First-principles data

Task: estimate the DFT-r2SCAN result for Mg2RuZn3 (R-3m).
Answer: avg. Bader vol. (Mg) 6.4 Å³, avg. Bader vol. (Ru) 28.1 Å³ and avg. Bader vol. (Zn) 17.8 Å³